Computed values

| formula | symmetry | functional | formation energy [eV per atom] | experiment |
|---|---|---|---|---|
| Ti2Re | I4/mmm | DFT (r2SCAN) | -0.33 | - |
| V<sub>5</sub>NiSi<sub>2</sub> | P-4m2 | DFT-PBEsol | -0.49 | - |
| Be<sub>7</sub>SiN<sub>6</sub> | C222 | DFT (r2SCAN) | -1.15 | - |
| Al<sub>7</sub>As<sub>3</sub>S<sub>6</sub> | Cmc2<sub>1</sub> | r2SCAN+rVV10 | -0.98 | - |
| WSi<sub>2</sub> (tungsten silicide) | Cccm | DFT (r2SCAN) | -0.29 | WSi2 (I4/mmm): formation enthalpy -0.317 eV/atom |
| SO<sub>2</sub> (sulfur(IV) oxide) | Aea2 | HSE06+D3 | -1.00 | - |
| BaSnGeSbAs | Pmm2 | hybrid DFT (HSE06) | -0.51 | - |
| Li<sub>5</sub>Ca<sub>2</sub>Mg<sub>5</sub>C<sub>6</sub>P<sub>6</sub> | P3m1 | DFT (r2SCAN) | -0.70 | - |
| HgCdAs2P2 | Pc | r2SCAN+rVV10 | -0.04 | - |
| BaCdSnP2 | R-3m | r2SCANh | -0.67 | - |
| TiSnO<sub>3</sub> | R3m | hybrid DFT (HSE06) | -2.29 | - |
| NaCuIn<sub>2</sub>Te<sub>4</sub> | I-42m | r2SCAN+rVV10 | -0.48 | - |
| Tl<sub>2</sub>CdSiS<sub>4</sub> | I-42m | r2SCAN+rVV10 | -0.70 | - |
| PbLuMn<sub>2</sub>Te<sub>8</sub> | P4mm | r2SCAN+rVV10 | -0.53 | - |
| Zr<sub>2</sub>BeBN | R3m | DFT (r2SCAN) | -1.20 | - |
| Ac<sub>2</sub>O<sub>2</sub>(O<sub>2</sub>) | C2/m | DFT (r2SCAN) | -2.98 | - |
| TlYNi<sub>2</sub>O<sub>7</sub> | Imma | r2SCAN+U | -1.49 | - |
| Ta<sub>2</sub>NiRuB<sub>4</sub> | Cm | DFT (r2SCAN) | -0.53 | - |
| Ca2LaTaO6 | P21 | DFT (r2SCAN) | -3.45 | - |
| Pb<sub>2</sub>HfSe<sub>4</sub> | Pbam | r2SCAN+rVV10 | -1.00 | - |
| Y2Zr2O7 | Fd-3m | r2SCAN0 | -3.86 | Y2Zr2O7 (Fm-3m): formation enthalpy -985.18 kcal/mol (298 K) |
| Sc<sub>4</sub>HfN<sub>5</sub> | I4/m | DFT-PBEsol | -2.11 | - |
| Nb<sub>3</sub>S<sub>2</sub> | I4/mmm | rev-vdW-DF2 | -0.81 | - |
| YThB<sub>5</sub> | C2/c | DFT (r2SCAN) | -0.59 | - |